1. the aqueous conversion of [Al(C6H4O2)(OH)(H2O)3] (octahedral, singlet, ligand bound by 2 phenolic O) to [Al(C6H4O2)(OH)(H2O)2] (trigonal bipyramidal, singlet, ligand bound by 2 phenolic O), balanced by liquid water; ligand, in any protonation state: catecholate: r2SCAN-D4/SMD//B3LYP-D4 with no outer waters (remark: not checked against measurements) standard Gibbs energy change (ΔG°, 25 °C) 1.0 kJ mol⁻¹
2. F-doped Σ3(110) twist grain boundary in bcc molybdenum, preferred segregation site, areal solute density 1/0.84 nm⁻²: r2SCAN meta-GGA distance from the F solute to the nearest Mo atom 2.08 Å, QTAIM charge of the F solute -0.83 e, volume of the Voronoi polyhedron around the F solute 10.8 Å^3
3. Ru [P6_3/mmc, no. 194], strained along the (11-20) plane normal, no lateral cell relaxation: RPBE true stress σ at a tensile strain of 1.2% 6.07 GPa, true stress σ at a tensile strain of 3% 13.9 GPa, true stress σ at a tensile strain of 6% 24.2 GPa, true stress σ at a tensile strain of 9% 31.4 GPa
4. P in place of one Al atom 2.7 Å below the Al-terminated γ-TiAl(110) surface, indices of the four-atom cell: r2SCAN+rVV10 on rescaled rev-vdW-DF2 geometries (remark: the same calculation in rev-vdW-DF2 missed its lab check on pure metals; the slab may have a lower magnetic state) reaction energy of P-for-Al substitution by PH3 gas, with 3/2 H2(g) and solid Al as by-products -0.50 eV, energy of the impurity at this site relative to the same kind of site 5.5 Å deep (negative means more stable here) 0.13 eV
5. Al(111) + 7.3 Cl/nm² (adsorbed on the bare surface), in-plane supercell area: 0.83 nm2: r2SCAN+rVV10 (remark: a rebuilt layer, which a real surface needn't reach) mean Bader charge of lifted surface Al bonded to 4 Cl from the added atoms, before modification 0.01 e, Bader charge after modification (mean), lifted surface Al bonded to 4 added Cl 2.47 e
6. amorphous SiO2 with a surface F coverage of 4.1 nm⁻², etch step (*O)SiF3 + HCl(g) → *OH + SiClF3(g) (HCl breaking the last Si-O back bond; once the site has reacted with 1 HF), at the silicon atom originally bound to fluorine at 1.56, 1.57 and 1.57 Å and to oxygen at 1.61 Å, with the 1.61 Å bond being cleaved, 1.45 nm² slab model: HSE06-D3(BJ)//r2SCAN+rVV10 with a ωB97M-V cluster correction (remark: r2SCAN+rVV10 missed its lab check on barriers; one patch of a glass that a learned potential made; one site of one small amorphous model; the surface is metastable, as it has a lower form) Ea (from the adsorbed state) 1.45 eV, barrier height relative to the separated reactants 1.26 eV, ΔE‡_rev (adsorbed products → TS) 1.35 eV
7. hydroxylated m-HfO2(-111) with terminal and bridging OH coverages of 2.3 and 2.3 nm⁻², surface Hf atom (bonded to 6 O, and to O of the adsorbate; 1.8 Å below the adsorbate-free surface's top heavy atom) beside the adsorbed product of the step O-MoF5* + H2O → O-MoF4(OH)* + HF (earlier: MoF6 binds at O-H and loses F as HF), surface concentration Γ = 0.76 nm⁻²: HSE06 ΔSCF on r2SCAN+rVV10 geometries (remark: its lab check passed, but had no case like this; its calibration, in a metal, may not carry over; the product may have lower forms; less sure for a transition metal in a compound) Hf 4f7/2 XPS peak position on a binding-energy scale zeroed at the adsorbate-free surface's vacuum level and calibrated with one measured line 21.49 eV
8. LaPd2Al3 intermetallic [P6/mmm, no. 191], r2SCAN-optimized geometry: r2SCAN meta-GGA (ρ₀λ)_a, constant mean free path 10.7 ×10⁻¹⁶ Ω m², ρ₀λ product along c (constant mean free path approximation) 15.4 ×10⁻¹⁶ Ω m², ρ·λ (constant-MFP model, with ρ taken as 3/Tr σ) 11.9 ×10⁻¹⁶ Ω m²